Q: What does harmonic transition-state theory on optB88-vdW//rev-vdW-DF2 give for Rh(CH₂CHCH₂)₃(ads) → Rh(CH₂CHCH₂)₂(CH₂CHCH)(ads) + H(ads) on Rh(211) at a H precoverage of 11.2 nm⁻² (in-plane cell area 1.78 nm²) (remark: the same calculation in rev-vdW-DF2 missed its lab check on clean surfaces' barriers; any barrier to entering the layer is left out; only an estimate, as no saddle converged; may be too fast, as any rise to the separated fragments isn't counted)?
A: The log10 of the reaction probability per collision from the gas (300 °C, if the layer doesn't block it) is 0.0.

Q: What does DFT (r2SCAN) give for an N atom (bonded to 6 Ti at 2.08 to 2.30 Å; 2.9 Å from the defect's centre; 2.1 Å into the electrode from the electrode's outer plane) at an N vacancy (in the electrode's outer plane) in a stack of TiN(001)/amorphous Ta₂O₅/TiN(001) with an excess of 5.2 O atoms nm⁻² (remark: one small model of the interface)?
A: The Bader charge of N (ground state) is -1.82 e.